Calculated properties

[r2SCAN with a full core hole] InGaZnO4 in a low-density amorphous state at 5.53 g/cm³, O atom (neighbours Ga at 1.83 Å (which has 5 O), Zn at 1.90 Å (4 O), Zn at 1.91 Å (4 O)), defect-free, melt-quenched sample 7, broadened by 1 eV, energy scale aligned to the experimental peak of ZnO (remark: not checked against measurements; a learned potential made the glass): absolute height of the 1st of 3 peaks in the oxygen K-edge absorption spectrum = 1.09 Mb, maximum cross-section σ_max of O K-edge absorption peak 2 of 3 = 0.88 Mb, oxygen K-edge X-ray absorption cross section at peak 3 of 3 = 0.61 Mb
[r2SCAN with a full core hole] amorphous gallium-zinc oxide (1:5 Ga:Zn), O atom (neighbours Ga at 1.87 Å (which has 4 O), Zn at 1.91 Å (3 O), Zn at 2.07 Å (4 O), Zn at 2.10 Å (4 O); 2.84 Å from the defect) at an O vacancy (charge +2; the missing O was bonded to 4 Zn; nearest metals Zn at 1.9 Å, Zn at 2.4 Å, Zn at 2.7 Å, Zn at 2.8 Å and Ga at 3.1 Å), spectrum broadened by 1 eV, photon energies calibrated using the experimental ZnO peak (remark: not checked against measurements; a learned potential made the glass; includes a lasting rearrangement of the glass): absolute height of the 1st of 2 peaks in the oxygen K-edge absorption spectrum = 0.96 Mb, maximum cross-section σ_max of O K-edge absorption peak 2 of 2 = 1.14 Mb
[r2SCAN with a full core hole] amorphous In-Ga oxide (In:Ga = 2:1), O atom (neighbours In at 2.06 Å (which has 5 O), In at 2.15 Å (6 O), In at 2.28 Å (6 O), In at 2.42 Å (6 O)), defect-free, quenched sample 8, 1 eV broadening, energy scale calibrated to ZnO's measured peak (remark: not checked against measurements; a learned potential made the glass): absolute height of the 1st of 4 peaks in the oxygen K-edge absorption spectrum = 1.51 Mb, maximum cross-section σ_max of O K-edge absorption peak 2 of 4 = 0.53 Mb, oxygen K-edge X-ray absorption cross section at peak 3 of 4 = 0.63 Mb, O K-edge NEXAFS peak height (absolute cross section, 4th of 4 peaks) = 0.53 Mb
[r2SCAN with a full core hole] a-InGaZnO (In:Ga:Zn = 3:2:1), O atom (neighbours Ga at 1.82 Å (which has 5 O), Zn at 1.91 Å (4 O), Zn at 1.93 Å (5 O)), defect-free, melt-quenched sample 4, broadened by 1 eV, energy scale aligned to the experimental peak of ZnO (remark: not checked against measurements; a learned potential made the glass): absolute height of the 1st of 3 peaks in the oxygen K-edge absorption spectrum = 1.27 Mb, maximum cross-section σ_max of O K-edge absorption peak 2 of 3 = 0.70 Mb, oxygen K-edge X-ray absorption cross section at peak 3 of 3 = 0.38 Mb
[LAK with a full core hole on r2SCAN geometries] amorphous indium-zinc oxide (1:2 In:Zn), O atom (neighbours Zn at 1.92 Å (which has 4 O), Zn at 2.13 Å (5 O), In at 2.19 Å (6 O), In at 2.24 Å (5 O)), defect-free, melt-quenched sample 4, broadened by 1 eV, energy scale aligned to the experimental peak of ZnO (remark: not checked against measurements; a learned potential made the glass): absolute height of the 1st of 4 peaks in the oxygen K-edge absorption spectrum = 0.99 Mb, maximum cross-section σ_max of O K-edge absorption peak 2 of 4 = 0.55 Mb, oxygen K-edge X-ray absorption cross section at peak 3 of 4 = 0.62 Mb, O K-edge NEXAFS peak height (absolute cross section, 4th of 4 peaks) = 0.40 Mb
[r2SCAN with half a core hole] amorphous indium-gallium oxide (1:2 In:Ga), O atom (neighbours Ga at 1.83 Å (which has 4 O), In at 2.07 Å (4 O), In at 2.13 Å (6 O)), defect-free, melt-quenched sample 1, broadened by 1 eV, energy scale aligned to the experimental peak of ZnO (remark: not checked against measurements; a learned potential made the glass): absolute height of the 1st of 3 peaks in the oxygen K-edge absorption spectrum = 1.21 Mb, maximum cross-section σ_max of O K-edge absorption peak 2 of 3 = 1.04 Mb, oxygen K-edge X-ray absorption cross section at peak 3 of 3 = 0.80 Mb
[r2SCAN with a full core hole] amorphous gallium-zinc oxide (1:1 Ga:Zn), O atom (neighbours Ga at 1.81 Å (which has 4 O), Zn at 1.90 Å (4 O), Zn at 1.98 Å (4 O)), defect-free, melt-quenched sample 5, broadened by 1 eV, energy scale aligned to the experimental peak of ZnO (remark: not checked against measurements; a learned potential made the glass): absolute height of the 1st of 2 peaks in the oxygen K-edge absorption spectrum = 1.02 Mb, maximum cross-section σ_max of O K-edge absorption peak 2 of 2 = 1.09 Mb
[LAK with a full core hole on r2SCAN geometries] a-InGaZnO (In:Ga:Zn = 2:3:1), O atom (neighbours Ga at 1.85 Å (which has 5 O), Ga at 2.08 Å (5 O), In at 2.22 Å (6 O)), defect-free, melt-quenched sample 6, broadened by 1 eV, energy scale aligned to the experimental peak of ZnO (remark: not checked against measurements; a learned potential made the glass): absolute height of the 1st of 3 peaks in the oxygen K-edge absorption spectrum = 0.73 Mb, maximum cross-section σ_max of O K-edge absorption peak 2 of 3 = 0.77 Mb, oxygen K-edge X-ray absorption cross section at peak 3 of 3 = 0.76 Mb
[LAK with a full core hole on r2SCAN geometries] a-InGaZnO (In:Ga:Zn = 1:3:2), O atom (neighbours Ga at 1.89 Å (which has 5 O), Zn at 1.99 Å (4 O), Zn at 1.99 Å (4 O), Zn at 2.00 Å (4 O)), defect-free, melt-quenched sample 8, broadened by 1 eV, energy scale aligned to the experimental peak of ZnO (remark: not checked against measurements; a learned potential made the glass): absolute height of the 1st of 2 peaks in the oxygen K-edge absorption spectrum = 0.95 Mb, maximum cross-section σ_max of O K-edge absorption peak 2 of 2 = 1.24 Mb
[LAK with a full core hole on r2SCAN geometries] amorphous In-Ga-Zn oxide (In:Ga:Zn = 2:1:3), O atom (neighbours Ga at 1.86 Å (which has 4 O), Zn at 1.96 Å (4 O), Zn at 2.05 Å (4 O), In at 2.26 Å (6 O)), defect-free, quenched sample 3, 1 eV broadening, energy scale calibrated to ZnO's measured peak (remark: not checked against measurements; a learned potential made the glass): absolute height of the 1st of 3 peaks in the oxygen K-edge absorption spectrum = 1.06 Mb, maximum cross-section σ_max of O K-edge absorption peak 2 of 3 = 0.88 Mb, oxygen K-edge X-ray absorption cross section at peak 3 of 3 = 0.57 Mb
[r2SCAN with half a core hole] a-InGaZnO (In:Ga:Zn = 1:2:1), O atom (neighbours Ga at 1.82 Å (which has 4 O), Ga at 1.87 Å (4 O), In at 2.27 Å (6 O); 2.66 Å from the defect) at an O vacancy (charge +2; the missing O was bonded to 2 Ga and 1 Zn; nearest metals Ga at 2.5 Å, Zn at 2.7 Å, Ga at 2.7 Å, Ga at 2.9 Å and Ga at 3.1 Å), spectrum broadened by 1 eV, photon energies calibrated using the experimental ZnO peak (remark: not checked against measurements; a learned potential made the glass): absolute height of the 1st of 2 peaks in the oxygen K-edge absorption spectrum = 1.13 Mb, maximum cross-section σ_max of O K-edge absorption peak 2 of 2 = 1.09 Mb
[LAK with a full core hole on r2SCAN geometries] amorphous indium-zinc oxide (5:1 In:Zn), O atom (of a hydroxyl; neighbours In at 2.15 Å (which has 5 O), In at 2.23 Å (5 O), In at 2.44 Å (6 O); H at 0.983 Å; 0.98 Å from the defect) at interstitial H (charge +1; as a hydroxyl; nearest metals In at 2.6 Å, In at 2.8 Å, In at 2.9 Å, In at 2.9 Å and In at 3.1 Å), spectrum broadened by 1 eV, photon energies calibrated using the experimental ZnO peak (remark: not checked against measurements; a learned potential made the glass): absolute height of the 1st of 3 peaks in the oxygen K-edge absorption spectrum = 1.08 Mb, maximum cross-section σ_max of O K-edge absorption peak 2 of 3 = 1.35 Mb, oxygen K-edge X-ray absorption cross section at peak 3 of 3 = 0.42 Mb